DFT results

Si2N2O (space group Cmc21), F on O's site next to F on O's site by PBE0 => (2+/0) thermodynamic transition level above the valence band edge 3.69 eV, (0/2−) thermodynamic transition level above the valence band edge 4.87 eV
Cu2ZnGeTe3S (space group Cm), Sb on Ge's site by r²SCAN+rVV10 with HSE06 band edges (remark: further charges may be stable) => FWHM at 300 K of the luminescence from hole capture by a centre of charge 0 0.16 eV
A-lanthanum oxide, carbon atom occupying an oxygen lattice site (C_O), site 1a: 0 0 0 by HSE06 (remark: further charges may be stable) => (−/2−) thermodynamic transition level above the valence band edge 3.65 eV, (−/2−) thermodynamic transition level below the conduction band edge 1.64 eV
Y4Ru3Au (space group P4/mmm, tetragonal), neutral ruthenium vacancy (V_Ru), Wyckoff 1c, x = 0.5, y = 0.5, z = 0, ruthenium-rich by r2SCAN => defect formation energy 0.6 eV
Zn2Sn2AsP3 (100) surface (space group C2, monoclinic), a half-occupied layer of AsP termination above ZnSn by r2SCAN => surface energy averaged over both terminations 0.80 J m-2, lowest empty surface level below the bottom of the conduction band 0.29 eV, isotropic part of the mean tensile surface stress 1.1 N/m
SbPS (space group P1, triclinic) by r²SCAN+rVV10 => monolayer thickness excluding van der Waals radii 2.70 Å, stacking period per layer in the parent crystal 5.19 Å, distance of closest approach between atoms of different layers 3.39 Å
MgTeO4 (space group P2/c), interstitial Mg, in equilibrium with the phases into which the crystal would decompose by r²SCAN with HSE06 band edges (remark: further charges may be stable) => charge-state +2 formation energy (EF at the VB maximum) -1.40 eV, charge-state +1 formation energy (EF at the VB maximum) 1.41 eV, charge-state 0 formation energy (EF at the VB maximum) 4.21 eV
Ba6PdP2 (space group C2/m) by r²SCAN+rVV10 => energy of exfoliation 35.8 meV/Å², E_exfoliation 222 meV/atom, monolayer density of states at the Fermi level 0.86 per eV per atom, work function W of the 2D sheet 2.77 eV, single-layer total magnetization 1.68 μB per formula unit
sapphire (alumina), carbon–vacancy complex (C_Al–V_O) by r2SCAN (remark: C_Al–v_O(+3) may not be converged; C_Al–v_O can rearrange into a lower defect) => metastable (3+/2+) thermodynamic transition level above the valence band edge 2.51 eV
AgIn2PSe2 (space group I-4m2, tetragonal), indium antisite on the silver site (In_Ag), optimal growth conditions for forming the defect by r²SCAN+rVV10 with HSE06 band edges (remark: further charges may be stable) => formation energy with the Fermi level at midgap 0.10 eV
LaMg3Zn2 (80-1) surface (space group C2/m, monoclinic), LaMgZn termination above Mg4Zn2 by r2SCAN => Δz of surface Mg (positive away from the slab center) -0.13 Å, Δz of surface Zn (positive away from the slab center) -0.30 Å, Δz of surface La (positive away from the slab center) -0.37 Å
Zr5TaN6 (001) surface (space group C2/m, monoclinic), 3 N termination above Zr2Ta by r2SCAN => workfunction 5.5 eV
Cd2OSe (space group I-42d), interstitial H by DD-RSH-CAM => (+/0) thermodynamic transition level above the valence band edge 1.14 eV, (+/0) thermodynamic transition level below the conduction band edge 0.00 eV
Ca2ThSi8O20 (space group I422), Li on Ca's site, in the growth that favours it most by r²SCAN with HSE06 band edges (remark: further charges may be stable) => charge-state 0 formation energy (EF at the VB maximum) 1.74 eV, charge-state -1 formation energy (EF at the VB maximum) 3.82 eV
AgZnVO4 (space group I-4, tetragonal), interstitial hydrogen (H_i) by r²SCAN with HSE06 band edges => (+/0) thermodynamic transition level above the valence band edge 2.70 eV, (+/0) thermodynamic transition level below the conduction band edge 1.07 eV, (0/−) thermodynamic transition level above the valence band edge 3.42 eV, (0/−) thermodynamic transition level below the conduction band edge 0.34 eV
C32H28F6N8O4Zn (space group P-1, triclinic), hydrogen vacancy (V_H), atomic position 2i: 0.15, 0.69, 0.35 by r²SCAN+rVV10 with HSE06 band edges (remark: further charges may be stable) => N_unpaired (q = 0) 1, N_unpaired (q = -1) 0.00